Simulation summary

r2SCAN+D4 predicts that a neutral Al vacancy (site 3 of 4) in Al₂As₂GaSb (P1, #1) (48-atom cell, chemical potentials of the pure elements) (remark: doubtful) has a formation energy of 3.48 eV.

DFT-PBEsol gives a neutral Cd vacancy in FrCdCl₃ (francium cadmium chloride) (Pm3̄m, #221) (40-atom cell, chemical potentials of the pure elements) a formation energy of 4.53 eV.

MS2 gives intermetallic TaPtAl (F4̄3m, #216) a CBM effective mass of 0.14 mₑ.

OFR2 predicts that Ag replacing Ti in A15 PtTi₃ (substituted fraction x = 1/24) has a density of states within about 0.4 eV of the Fermi energy of 1.128 states/eV per atom.

DFT-PBEsol gives a neutral F vacancy in Cl₂F₂PdRb₂ (Pmm2, #25) (28-atom simulation cell) a total magnetic moment per cell of 1 μB and a maximum local spin moment of 0.478 μB.

DFT-PBEsol predicts that Hf replacing Sc in cubic Laves phase Ni₂Sc (substituted fraction x = 1/8) has a substitution energy E_sub of 0.07 eV.

hybrid DFT (HSE06) gives intermetallic VW₈(100) (I4/mmm, #139) (4.7 Å thick film) a density of states within about 0.2 eV of the Fermi energy of 0.599 states/eV per atom.

hybrid DFT (HSE06) predicts that orthorhombic CaO₃V (Pnma, #62) has a density of states within about 0.4 eV of the Fermi energy of 0.301 states/eV per atom.